Computed values

Within Boltzmann equation in the hybrid HSE06, aluminum tetraoxycarbide in Cmc2₁ is found to have a κC/(κP + κC) at 300 K (phonon BTE, HSE06) of 0.50 %, an anisotropy factor κ_lat(max)/κ_lat(min) at T = 300 K from the BTE with the HSE06 hybrid functional of 1.60, a HSE06-BTE phonon thermal conductivity at 300 K, minimised over all directions of 37.91 W/m-K, an avg. phonon linewidth/frequency (300 K, BTE, HSE06) of 0.39 % and a directionally averaged HSE06 κL at 300 K of 48.55 W/m-K. Within Boltzmann equation in the hybrid HSE06, CdGeAsP in I2₁2₁2₁ is found to have a κC/(κP + κC) at 300 K (phonon BTE, HSE06) of 0.63 %, an anisotropy factor κ_lat(max)/κ_lat(min) at T = 300 K from the BTE with the HSE06 hybrid functional of 1.11, a HSE06-BTE phonon thermal conductivity at 300 K, minimised over all directions of 8.78 W/m-K, an avg. phonon linewidth/frequency (300 K, BTE, HSE06) of 0.96 % and a directionally averaged HSE06 κL at 300 K of 9.3 W/m-K. Within Boltzmann equation in the hybrid HSE06, CuZn2InSe4 in I-42m is found to have a κC/(κP + κC) at 300 K (phonon BTE, HSE06) of 1.88 %, an anisotropy factor κ_lat(max)/κ_lat(min) at T = 300 K from the BTE with the HSE06 hybrid functional of 1.04, a HSE06-BTE phonon thermal conductivity at 300 K, minimised over all directions of 7.77 W/m-K, an avg. phonon linewidth/frequency (300 K, BTE, HSE06) of 1.70 % and a directionally averaged HSE06 κL at 300 K of 7.87 W/m-K. CaScO(BO3) in Pnma was studied in Boltzmann equation in the hybrid HSE06, where its κC/(κP + κC) at 300 K (phonon BTE, HSE06) equals 21.53 %, its anisotropy factor κ_lat(max)/κ_lat(min) at T = 300 K from the BTE with the HSE06 hybrid functional equals 1.72, its HSE06-BTE phonon thermal conductivity at 300 K, minimised over all directions equals 2.42 W/m-K, its mean fractional phonon linewidth ⟨Γ/ω⟩ at T = 300 K from HSE06 equals 4.7 % and its direction-averaged lattice thermal conductivity κ_lat at 300 K from the HSE06 phonon BTE equals 3.17 W/m-K. Within Boltzmann equation in the hybrid HSE06, the calcium ruthenium oxide Ca₂Ru₃O₈ in C2/m is found to have a κC/(κP + κC) at 300 K (phonon BTE, HSE06) of 2.74 % and an avg. phonon linewidth/frequency (300 K, BTE, HSE06) of 1.12 %. Within Boltzmann equation in the hybrid HSE06, MgHgO2 in R-3m is found to have a κC/(κP + κC) at 300 K (phonon BTE, HSE06) of 1.30 %, a lattice thermal conductivity anisotropy κ_max/κ_min at 300 K (HSE06) of 1.91, a κL along the lowest-κL direction (HSE06, 300 K) of 13.52 W/m-K, a mean fractional phonon linewidth ⟨Γ/ω⟩ at T = 300 K from HSE06 of 2.6 % and a direction-averaged lattice thermal conductivity κ_lat at 300 K from the HSE06 phonon BTE of 17.63 W/m-K. the yttrium indium oxide Y₄In₂O in P2₁/m was studied in Boltzmann equation in the hybrid HSE06, where its κC/(κP + κC) at 300 K (phonon BTE, HSE06) equals 5.73 % and its mean fractional phonon linewidth ⟨Γ/ω⟩ at T = 300 K from HSE06 equals 1.6 %. BaTiN2 in P4/nmm was studied in Boltzmann equation in the hybrid HSE06, where its κC/(κP + κC) at 300 K (phonon BTE, HSE06) equals 1.93 %, its anisotropy factor κ_lat(max)/κ_lat(min) at T = 300 K from the BTE with the HSE06 hybrid functional equals 1.58, its HSE06-BTE phonon thermal conductivity at 300 K, minimised over all directions equals 6.73 W/m-K, its avg. phonon linewidth/frequency (300 K, BTE, HSE06) equals 1.67 % and its directionally averaged HSE06 κL at 300 K equals 9.34 W/m-K. Within Boltzmann equation in the hybrid HSE06, KPt4O8 in C2/m is found to have a κC/(κP + κC) at 300 K (phonon BTE, HSE06) of 1.49 % and an avg. phonon linewidth/frequency (300 K, BTE, HSE06) of 0.88 %. Within Boltzmann equation in the hybrid HSE06, pseudobrookite Sc₂TiO₅ is found to have a κC/(κP + κC) at 300 K (phonon BTE, HSE06) of 7.45 %, a lattice thermal conductivity anisotropy κ_max/κ_min at 300 K (HSE06) of 1.13, a κL along the lowest-κL direction (HSE06, 300 K) of 8.49 W/m-K, a mean fractional phonon linewidth ⟨Γ/ω⟩ at T = 300 K from HSE06 of 2.5 % and a direction-averaged lattice thermal conductivity κ_lat at 300 K from the HSE06 phonon BTE of 9.21 W/m-K. Within Boltzmann equation in the hybrid HSE06, BeGeAsP in Cc is found to have a κC/(κP + κC) at 300 K (phonon BTE, HSE06) of 0.09 %, an anisotropy factor κ_lat(max)/κ_lat(min) at T = 300 K from the BTE with the HSE06 hybrid functional of 1.10, a HSE06-BTE phonon thermal conductivity at 300 K, minimised over all directions of 50.37 W/m-K, an avg. phonon linewidth/frequency (300 K, BTE, HSE06) of 0.27 % and a directionally averaged HSE06 κL at 300 K of 52.3 W/m-K. Within Boltzmann equation in the hybrid HSE06, Pr3TbO6 in R-3 is found to have a κC/(κP + κC) at 300 K (phonon BTE, HSE06) of 4.97 %, an anisotropy factor κ_lat(max)/κ_lat(min) at T = 300 K from the BTE with the HSE06 hybrid functional of 1.11, a HSE06-BTE phonon thermal conductivity at 300 K, minimised over all directions of 8.44 W/m-K, a mean fractional phonon linewidth ⟨Γ/ω⟩ at T = 300 K from HSE06 of 1.9 % and a directionally averaged HSE06 κL at 300 K of 9.04 W/m-K. the scandium molybdenum oxide ScMo₂O₆ in P2₁ was studied in Boltzmann equation in the hybrid HSE06, where its κC/(κP + κC) at 300 K (phonon BTE, HSE06) equals 6.57 % and its avg. phonon linewidth/frequency (300 K, BTE, HSE06) equals 1.90 %. Within Boltzmann equation in the hybrid HSE06, intermetallic OsAl₃ in P4₂/mnm is found to have a κC/(κP + κC) at 300 K (phonon BTE, HSE06) of 1.68 %, an anisotropy factor κ_lat(max)/κ_lat(min) at T = 300 K from the BTE with the HSE06 hybrid functional of 1.31, a HSE06-BTE phonon thermal conductivity at 300 K, minimised over all directions of 9.35 W/m-K, a mean fractional phonon linewidth ⟨Γ/ω⟩ at T = 300 K from HSE06 of 1.1 % and a directionally averaged HSE06 κL at 300 K of 11.29 W/m-K. Within Boltzmann equation in the hybrid HSE06, La6WO12 in R-3 is found to have a κC/(κP + κC) at 300 K (phonon BTE, HSE06) of 14.68 %, an anisotropy factor κ_lat(max)/κ_lat(min) at T = 300 K from the BTE with the HSE06 hybrid functional of 1.19, a κL along the lowest-κL direction (HSE06, 300 K) of 2.82 W/m-K, an avg. phonon linewidth/frequency (300 K, BTE, HSE06) of 3.08 % and a direction-averaged lattice thermal conductivity κ_lat at 300 K from the HSE06 phonon BTE of 3.00 W/m-K. the nickel vanadium oxide Ni₂V₄O₉ in Cc was studied in Boltzmann equation in the hybrid HSE06, where its κC/(κP + κC) at 300 K (phonon BTE, HSE06) equals 8.16 % and its avg. phonon linewidth/frequency (300 K, BTE, HSE06) equals 1.63 %.